DFT results

Calculations on thermally driven Mo ALD on Mo(110) with a dose of Mo(N(CH3)2)4 followed by a dose of B2H6 (doses: 10 Pa for 2 s then 100 Pa for 10 s, with 5 s purges) with a mean-field microkinetic model on r2SCAN+rVV10//rev-vdW-DF2 (worse than guessing on published processes) (remark: this model missed its lab check; the model has no sink for the precursor's carbon, so any that stays limits growth; saturation is unsure, as dense layers rebuild the surface; no growth of Mo, with solid B favoured; that may be false, as this functional puts deposition too far uphill) yield a net Mo loading per cycle at T = 200 °C of 0.00 atoms/nm², a net Mo loading per cycle at T = 300 °C of 0.00 atoms/nm² and a net Mo loading per cycle at T = 400 °C of 0.00 atoms/nm².